First-principles data

* Br2 K6 O4 Si1 (F4̄3m, #216): r2SCAN+rVV10 net magnetic moment μ 0.00 Bohr magnetons per atom
* lithium calcium cadmium oxide Li₆Ca₂CdO₆ (R3̄, #148): r²SCAN net magnetic moment μ 0.00 Bohr magnetons per atom
* strontium tungsten oxide Sr₇W₄O₁₉ (C2/m, #12): r²SCAN net magnetic moment μ 0.00 Bohr magnetons per atom
* ZrRe2 (P63/mmc): r²SCAN net magnetic moment μ 0.00 Bohr magnetons per atom
* rubidium sodium calcium hydride Rb₂Na₅CaH₄ (P4/mmm, #123): r²SCAN net magnetic moment μ 0.00 Bohr magnetons per atom
* LiBr3·2H2O (P1): r2SCAN+rVV10 net magnetic moment μ 0.00 Bohr magnetons per atom
* lutetium copper telluride LuCuTe₂ (P3m1, #156): r2SCAN+rVV10 net magnetic moment μ 0.00 Bohr magnetons per atom
* strontium tin sulfide Sr₃SnS (Pnma, #62): r2SCAN+rVV10 net magnetic moment μ 0.00 Bohr magnetons per atom
* BaTeO3 (P21/m): r²SCAN net magnetic moment μ 0.00 Bohr magnetons per atom
* Br1 S1 Sc1 (P4₂/mmc, #131): r²SCAN net magnetic moment μ 0.00 Bohr magnetons per atom
* Bi2HgO4 (C2/m): r2SCAN+rVV10 net magnetic moment μ 0.00 Bohr magnetons per atom
* Li1 Na2 O4 P1 (I4̄2m, #121): r2SCAN+rVV10 net magnetic moment μ 0.00 Bohr magnetons per atom
* AlO(NO3) (P21/m): r2SCAN+rVV10 net magnetic moment μ 0.00 Bohr magnetons per atom
* Ba3 Nb1 O1 Sb3 (Pnma, #62): r2SCAN+rVV10 net magnetic moment μ 0.00 Bohr magnetons per atom
* bismuth tin selenide Bi₂SnSe₄ (R3̄m, #166): r2SCAN+rVV10 net magnetic moment μ 0.00 Bohr magnetons per atom
* Sc-Be compound ScBe₂ (P6/mmm, #191): r²SCAN net magnetic moment μ 0.00 Bohr magnetons per atom